Computed values

At the r²SCAN+rVV10 level, RbNaMgTe2 (I-4m2) shows an energy above hull of 44 meV/atom, a cohesive energy of 2.89 eV/atom, a density of 3.76 g/cm³ and a formation energy with spin-orbit coupling of -1.123 eV/atom.
According to r²SCAN+rVV10 shifted to the HSE06 gap, C6H12PN3S (R3m, #160) has a refractive index at long wavelengths of 1.78, an electronic permittivity of 3.15, a refractive index at 589 nm of 1.80, a birefringence at long wavelengths of 0.193, a birefringence at 589 nm of 0.213 and a Abbe number of 41.
According to DFT-r2SCAN, Y3Cu2Au4 (C2/m) has a permittivity at 633 nm (ε1) of -11 and a permittivity at 633 nm (ε2) of 10.
According to DFT-r2SCAN, SrPdPtSn2 (I-4m2) has a field gradient Vzz (Sr) of -2.58 ×10²¹ V/m², a field gradient's asymmetry (Sr) of 0.00, a quadrupole coupling size (Sr) of 19.1 MHz, a highest NQR line (Sr) of 3.18 MHz, a field gradient Vzz (Pd) of 1.75 ×10²¹ V/m² and a field gradient's asymmetry (Pd) of 0.00.